Calculated properties

crystal	case	method	remark	ΔE of ligand uptake [eV]
6-coordinate surface site on α-AlF3(01-12)	reaction AlH* + F* + H2(g) → AlH2* + HF(g) at a top Al atom (originally bonded to 6 F), surface unit cell of 1.92 nm²	rev-vdW-DF2//r2SCAN+rVV10	not checked against measurements	2.13
fluorinated monoclinic ZrO2(-111) surface at a F coverage of 18.0 nm⁻²	reaction Zr(acac)* + F* + Sn(acac)2(g) → Zr(acac)2* + SnF(acac)(g) at a top Zr atom (originally bonded to 6 F; already out on the surface, 6.4 Å from its lattice site), reconstructed surface, 1.33 nm² cell	rev-vdW-DF2//r2SCAN+rVV10	not checked against measurements; includes a rearrangement of the surface; the last uptake includes an O atom's return to its site; the surface has many rebuilt forms, and lower ones may exist; the surface is metastable, as it has a lower form	-0.81
GaF3(01-12) with a single GaF3 unit added	reaction Ga* + F* + CH3OH(g) → Ga(OCH3)* + HF(g) at the added Ga atom (originally bonded to 6 F), surface unit cell of 2.01 nm²	ωB97M-V//r2SCAN+rVV10	not checked against measurements; a state may be metastable	-0.45